PBEsol + Boltzmann transport with a constant mean free path predicts that cubic Sc$_3$TlB [Pm-3m, #221] (r2SCAN-optimized geometry) (remark: not checked against measurements) has a three-axis-averaged transverse orbital Δρ/ρ(0) at Bℓ = 100 T nm (ℓ the mean free path) of 0.61 %, a three-axis-averaged transverse orbital Δρ/ρ(0) at Bℓ = 1000 T nm (ℓ the mean free path) of 19 %, a three-axis-averaged longitudinal orbital magnetoresistance at Bλ = 100 T·nm of 0.18 % and a three-axis-averaged longitudinal orbital magnetoresistance at Bλ = 1000 T·nm of 5.1 %. harmonic transition-state theory on optB88-vdW//rev-vdW-DF2 gives the reaction N2H4* + O* → NH2NH* + OH* on Mo/N-terminated β-Mo2N(001) (remark: the same calculation in rev-vdW-DF2 missed its lab check on barriers) a log10 of the reverse rate constant in s⁻¹ at 300 °C, per site at unit coverages of 10.4. PBE0-D3(BJ)//ωB97X-D3(BJ) predicts that the gas-phase dissociation C2F5Br → CF3CFBr + F (parent molecule: bromopentafluoroethane) (remark: not checked against measurements) has a bond dissociation energy (BDE) at 0 K of 4.77 eV. r2SCAN on r2SCAN+rVV10 geometries predicts that an M-phase (P21/c) HfO$_2$ (-111) film with 6 layers of metal ions and vacuum on both sides (no surface passivation, Dy incorporated on Hf sites of the uppermost cation layer, 2 per 44 Å² cell along with 1 oxygen vacancy) (remark: not checked against measurements) has a solution energy (taking up bixbyite Dy2O3 and giving off monoclinic HfO2) of -0.369 eV per Dy and a doping-induced shift of the dopant-side vacuum level relative to the far-side vacuum level of -1.09 eV.